{"formula": "m-hafnium(IV) oxide", "case": "V_{O}, charge -2, spin 1, on the O site with 4 Hf at a mean 2.20 Å, about C1 symmetry, nucleus: Hf with 6 O at 2.10 to 2.26 Å, with the most spin", "xc": "r²SCAN on HSE06 geometries", "remark": "the ground state is unsure", "net spin on the atom (in its Voronoi cell) [electrons]": 0.362}
{"formula": "Ca–Pd pair (neutral atoms, isolated)", "case": "lowest electronic state found, unrestricted calculation", "xc": "scalar-relativistic r²SCAN", "expectation value of S² (0.6 Å apart)": 2.01, "expectation value of S² (0.7 Å apart)": 0.00, "expectation value of S² (0.8 Å apart)": 0.00, "expectation value of S² (0.9 Å apart)": 0.00, "expectation value of S² (1 Å apart)": 0.00, "expectation value of S² (1.1 Å apart)": 0.00}
{"formula": "bare Cu(111) slab", "case": "reaction [C4H9S]* + Zr(NMe2)4 → NMe2* + [C4H9S]Zr(NMe2)3* (Zr(NMe2)4 = tetrakis(dimethylamido)zirconium) at a full inhibitor layer of butanethiol (bound by BuSH → C4H9S* + ½ H2; 6.1 per nm²), 1.48 nm² supercell", "xc": "r²SCAN+rVV10", "remark": "not checked against measurements; a product has no bond to the surface, and might desorb; a surface atom is drawn up, over an unknown barrier", "reaction energy (from the separated reactants to the adsorbed products) [eV]": 2.54, "reaction energy (from the separated reactants to the separated products) [eV]": 4.63}
{"formula": "substrate-free Hf0.5Zr0.5O2 film with a thickness of 6 cation layers, cut parallel to the (001) plane of the polar Pca21 crystal", "case": "c is the polar axis, cation planes alternate between Hf and Zr, top and bottom surfaces each have 1 O replaced by 1 × 2 Cl per cell (26 Å²), face names follow the as-cut polarization", "xc": "r²SCAN on r²SCAN+rVV10 geometries", "remark": "not checked against measurements; the film left that phase as it relaxed, and what it became depends on the search", "excess energy per surface area (mean of both faces, relative to the crystal and free HCl and H2O at 0 K) [J/m²]": 1.108, "energy relative to the bulk monoclinic (P21/c) phase and free HCl and H2O at 0 K [meV per cation]": 360.2, "vacuum level at the polarization's positive face minus that at its negative face [eV]": -0.07}
{"formula": "SiCl4 on the bare (10-10) surface of wurtzite ZnO", "case": "coverage 0.75 per nm², reacted: split into SiCl3 (on O and Zn) and Cl (on Zn), 1 Si-Cl bond opened", "xc": "HSE06-D3//r²SCAN+rVV10", "remark": "not checked against measurements; other products may be lower", "reactive adsorption energy from the gas (negative if exothermic) [eV]": -2.92}
{"formula": "hydroxylated monoclinic ZrO2(-111), with 4.5 bridging OH per nm²", "case": "C atom (bonded to 3 H and C) of intact adsorbed acetic acid, coverage 0.75 per nm²", "xc": "HSE06 ΔSCF on r²SCAN+rVV10 geometries", "remark": "its lab check passed, but had no case like this; at best metastable, as a reacted form is lower; a bond of the surface opens", "core-level C 1s binding energy (from the vacuum level of the adsorbate-free surface, calibrated to one measured line) [eV]": 290.33}
{"formula": "an O vacancy near the interface of amorphous Al2O3 on amorphous InGaZnO4", "case": "3.2 Å into the amorphous Al2O3 from interface 1, at a site bonded to 4 Al, Fermi level at the VBM of amorphous InGaZnO4, against O2 molecules", "xc": "hybrid DFT (HSE06)", "remark": "one site in one model; the defect moves or rebonds away from this site; a lower structure may be missing; not checked against measurements", "formation energy (charge +2) [eV]": -1.06}
{"formula": "aqueous [Ti(C6H5O7)(OH)(H2O)2]", "case": "distorted octahedral, singlet, ligand bound by 1 alcohol O and 2 carboxyl O, protonated at carboxyl O; ligand, in any protonation state: citrate", "xc": "B3LYP-D4/C-PCM with no outer waters", "bond length from Ti to the ligand's alcohol O [Å]": 1.820, "shortest bond length from Ti to the ligand's carboxyl O [Å]": 1.943, "longest bond length from Ti to the ligand's carboxyl O [Å]": 2.041, "bond length from Ti to hydroxide [Å]": 1.798, "shortest bond length from Ti to water [Å]": 2.120, "longest bond length from Ti to water [Å]": 2.176}
{"formula": "titanium(III) nitride (TiN)", "sg": "Fm-3m, no. 225", "case": "shear plane (001), shear direction [110], remaining stresses zero", "xc": "DFT (r2SCAN)", "remark": "this method missed its lab check", "ideal shear strength (first peak of the true stress) [GPa]": 36.4, "ratio of the ideal strength to the shear modulus": 0.198}
{"formula": "gaseous CF2I2", "case": "name: difluorodiiodomethane", "xc": "ωB97M-V//ωB97X-D3(BJ)", "I 5p share of the extra electron's orbital in the relaxed anion [%]": 62, "C 2s share of the extra electron's orbital in the relaxed anion [%]": 19, "C 2p share of the extra electron's orbital in the relaxed anion [%]": 11, "root-mean-square radius of the extra electron's orbital in the relaxed anion [Å]": 2.5}
{"formula": "Cl⁺ fragment ion production via e⁻ + B(SiCl3)Cl2 → B(SiCl3)Cl + Cl⁺ + 2e⁻ in the gas phase", "xc": "B2GP-PLYP-D3(BJ)//ωB97X-D3(BJ)", "remark": "not checked against measurements", "thermochemical threshold energy at 0 K [eV]": 17.91}
{"formula": "Ni4Au2Si7", "sg": "C2/m, no. 12", "case": "r2SCAN-relaxed structure, b < c < a", "xc": "r²SCAN+SOC", "product ρλ of resistivity and mean free path (constant mean free path, from the conductivity's mean over directions) [×10⁻¹⁶ Ω m²]": 24.9}
{"formula": "aqueous complexation reaction [Au(H2O)4]³⁺ + Br⁻ = [AuBr(H2O)3]²⁺ + H2O", "xc": "ωB97M-V/C-PCM//B3LYP-D4 with no outer waters", "remark": "the same calculation in ωB97M-V/SMD missed its lab check", "log10 of the binding constant at 25 °C": 34.1}
{"formula": "amorphous In-Ga-Zn-O (In:Ga:Zn = 1:3:2)", "case": "Ga atom (with a share of the trapped electrons; neighbours O at 1.89, 1.90 and 1.96 Å; nearest metal Ga at 2.49 Å; 2.37 Å from the defect) at interstitial H (charge -1; as a hydroxyl; nearest metals Zn at 2.3 Å, Ga at 2.4 Å, Ga at 2.4 Å, In at 2.8 Å and In at 3.2 Å)", "xc": "LAK on r²SCAN geometries", "remark": "such values missed their lab check; a learned potential made the glass; metals trap two of the electrons, and in HSE06 such forms are almost never as stable as charge +1; includes a lasting rearrangement of the glass", "quadrupole coupling C_Q of ⁷¹Ga [MHz]": -19.6, "field-gradient asymmetry η": 0.41}
{"formula": "the gas-phase dissociation TiFCl → TiF + Cl", "xc": "ωB97M-V//ωB97X-D3(BJ)", "remark": "not checked against measurements", "bond dissociation energy at 0 K [eV]": 4.97}
{"formula": "alpha-quartz silicon(IV) oxide", "case": "Sn_{Si}–C_{Si}, charge +1, spin 1/2, about C1 symmetry, nucleus: Si with 4 O at 1.61 to 1.62 Å, 4.16 Å from the atom with the most spin", "xc": "PBEsol on HSE06 geometries", "net spin on the atom (in its Voronoi cell) [electrons]": 0.001}
{"formula": "SiH4 adsorption on OH- and H-covered Ge(100)-2×1, one OH and one H per dimer, all OH on the same side of the row", "case": "molecular adsorbate, areal density 0.78 nm⁻²", "xc": "r²SCAN+rVV10", "net Bader charge on the adsorbate [e]": 0.00, "vacuum level shift on adsorption [eV]": 0.03}
{"formula": "Ge (Fd-3m) with B on 1.56% of the Ge sites (6.8×10²⁰ cm⁻³)", "case": "periodic array of neutral dopants, at the undoped r2SCAN lattice, no spin-orbit coupling, conduction band edge taken at L", "xc": "LAK on r²SCAN geometries", "remark": "not checked against measurements", "number of free holes per dopant": 1}
{"formula": "polar Pca2₁ HfO2 with cation-site Nb and anion-site N fractions of 6.25% and 3.12% respectively", "case": "zero stress, one Hf30Nb2O62N2 SQS supercell, coherent switching, oxygen moving across the cation planes, Pbcm pathway", "xc": "HSE06 on r²SCAN+rVV10 geometries", "remark": "not checked against measurements", "switching barrier [meV per formula unit]": 190.9}
{"formula": "gas-phase dissociative ionization e⁻ + SiMe2(nBu) → SiMe2⁺ + nBu + 2 e⁻", "xc": "B2GP-PLYP-D3(BJ)//ωB97X-D3(BJ)", "remark": "not checked against measurements", "thermochemical threshold energy at 0 K [eV]": 10.20}
{"formula": "Si2ON2", "sg": "Cmc21", "case": "Cl on N's site", "xc": "DFT (r2SCAN)", "distance from the Cl atom to its nearest neighbour, Si (charge +2) [Å]": 2.10, "displacement of the Cl atom from the lattice site (charge +2) [Å]": 0.58, "distance from the Cl atom to its nearest neighbour, Si (charge 0) [Å]": 2.08, "displacement of the Cl atom from the lattice site (charge 0) [Å]": 2.12, "distance from the Cl atom to its nearest neighbour, Si (charge -1) [Å]": 2.41, "displacement of the Cl atom from the lattice site (charge -1) [Å]": 2.12}
{"formula": "CH3CHO(a) → CH3CO(a) + H(a) on CoSi2(110)-Co/Si", "xc": "rev-vdW-DF2", "remark": "not checked against measurements", "reaction energy (each species adsorbed separately) [eV]": 0.38}
{"formula": "a-Ta2O5 with an OH site density of 4.7 sites/nm²", "case": "reaction O-H* + Ru(EtCp)(NC4H4) → O-Ru(NC4H4)* + EtCpH (Ru(EtCp)(NC4H4) = (ethylcyclopentadienyl)(pyrrolyl)ruthenium), in-plane cell area 1.27 nm², pressure of the gas 10 Pa", "xc": "transition-state theory on r²SCAN+rVV10", "remark": "this method missed its lab check on sticking probabilities; one patch of a glass that a learned potential made; the slab has a lower form; with estimated vibrations", "log10 of the prefactor of the reaction from the adsorbed state in s⁻¹ (250 °C)": 13.0, "log10 of the rate constant of the reaction from the adsorbed state in s⁻¹ (250 °C)": -8.2}
{"formula": "O–Tl pair (neutral atoms, isolated)", "case": "lowest-lying state found, measured from the free-atom dissociation limit", "xc": "scalar-relativistic Hartree-Fock", "remark": "not checked against measurements", "interaction energy (0.5 Å apart) [eV]": 1017.3, "interaction energy (0.6 Å apart) [eV]": 565.6, "interaction energy (0.7 Å apart) [eV]": 329.1}
{"formula": "β-trisilicon tetranitride", "sg": "P63/m, no. 176", "case": "C_{Si}–C_{N}, charge -1, Cs symmetry, local vibrational mode: the only one found about its light atoms, shared by the defect's C and C", "xc": "DFT (r2SCAN)", "remark": "further local modes may be missing", "share of the mode's kinetic energy (on one of the defect's two C)": 0.49, "share of the mode's kinetic energy (on the other of the defect's two C)": 0.47, "angle of the motion from the c axis (for one of the defect's two C) [degrees]": 90}
{"formula": "reaction Sc(C2H4)Cp2* → ScCp2* + C2H4* on Al/Sc-terminated Al3Sc(111)", "xc": "rev-vdW-DF2", "remark": "this method missed its lab check; an earlier saddle may be higher; no saddle was found on the path", "energy of the proposed path's top above the adsorbed reactant [eV]": 0.17}
{"formula": "(3-aminopropyl)triethoxysilane adsorbed on W(110), with half a layer of O in threefold hollows (2×1)", "case": "molecular adsorbate, areal density 0.59 nm⁻²", "xc": "vdW-DF2", "remark": "not checked against measurements", "adsorption energy (negative if bound) [eV]": -1.70}
{"formula": "InGaZnO4 (amorphous, quench rate = 3 K/ps)", "case": "O atom (neighbours Ga at 1.87 Å (which has 5 O), Zn at 1.91 Å (4 O), In at 2.05 Å (5 O); 2.52 Å from the defect) at interstitial H (charge 0; as H on metal; nearest metals Zn at 1.8 Å, Ga at 2.7 Å, Zn at 2.8 Å, Ga at 3.1 Å and Ga at 3.2 Å)", "xc": "DFT (r2SCAN)", "remark": "a learned potential made the glass; this form is never the stable one in HSE06", "isotropic ¹⁷O hyperfine coupling [MHz]": -27.0, "principal ¹⁷O hyperfine value (smallest in size) [MHz]": -16.0, "principal ¹⁷O hyperfine value (middle in size) [MHz]": -16.6, "principal ¹⁷O hyperfine value (largest in size) [MHz]": -48.3}
{"formula": "interstitial H near the interface of Al2O3 on As-terminated In0.5Ga0.5As(001)", "case": "9.2 Å into the In0.5Ga0.5As from interface 1, the upper As-terminated (001) face of In0.5Ga0.5As against Al2O3, bonded to 1 As + 1 In at charge +1, bonded to 1 Ga at charge -1", "xc": "HISS", "remark": "one site in one model; its depth differs with its charge; the same calculation in HSE06 missed its lab check", "effective correlation energy U (charge 0) [eV]": -0.70}
{"formula": "uncovered Ru(0001) compared with a SiOCH surrogate, methylated amorphous SiO2 carrying 2.8 Si-bound CH3 and 1.4 OH per nm²", "case": "initial uptake of (1-ethyl-1,4-cyclohexadiene)(ethylbenzene)ruthenium after the inhibitor (dimethylamino)trimethylsilane (100 Pa; a layer with a one-molecule gap in each cell wherever it stays, which leaves SiOCH with none), precursor pressure of 10 Pa", "xc": "transition-state theory on rev-vdW-DF2//r²SCAN+rVV10 (no better than guessing on published processes)", "remark": "this method missed its lab check on sticking probabilities; first steps on ideal surfaces, not a film's selectivity; one patch of a glass that a learned potential made; the limits are for a further step that takes 1 s or no time; the slab may have a lower form; this approach missed its lab check on selectivity; uptake on Ru(0001) may be too high; uptake on SiOCH may be too low", "lower limit of log10 of the uptake rate on Ru(0001) over that on SiOCH (150 °C)": 10.9, "lower limit of log10 of the uptake rate on Ru(0001) over that on SiOCH (250 °C)": 6.5, "lower limit of log10 of the uptake rate on Ru(0001) over that on SiOCH (350 °C)": 3.5, "upper limit of log10 of the uptake rate on Ru(0001) over that on SiOCH (150 °C)": 15.8, "upper limit of log10 of the uptake rate on Ru(0001) over that on SiOCH (250 °C)": 16.6, "upper limit of log10 of the uptake rate on Ru(0001) over that on SiOCH (350 °C)": 16.3}
{"formula": "H_i defect in amorphous In-Zn oxide, cation ratio In:Zn = 1:2", "case": "mean over samples", "xc": "HSE06 (relaxed in HSE06)", "remark": "a learned potential made the glass; the activation energy is too high, to judge by measurements", "long-range migration barrier from the deepest site (charge +1) [eV]": 1.34}
{"formula": "reaction Mo((CH3)3CN)(N(CH3)2)2* → Mo(N(CH3)2)2* + (CH3)3CN* on Mo(110)", "xc": "harmonic transition-state theory on optB88-vdW//rev-vdW-DF2", "remark": "the same calculation in rev-vdW-DF2 missed its lab check on barriers; the saddle has no imaginary mode on a rigid slab", "log10 of the forward rate constant in s⁻¹ (200 °C)": 5.1, "log10 of the forward rate constant in s⁻¹ (300 °C)": 6.4, "log10 of the forward rate constant in s⁻¹ (400 °C)": 7.4, "log10 of the backward rate constant in s⁻¹ (300 °C, per site at unit coverages)": -3.4}